According to ωB97X-D3(BJ), gaseous LaCl2(OiPr)⁻ (doublet, anion of: dichloro(isopropoxo)lanthanum) has a La-Cl distance (center to ligand) of 2.690 Å, a La-O distance of 2.183 Å, a Cl-La-Cl angle of 114 degrees and a Cl-La-O angle of 110 degrees.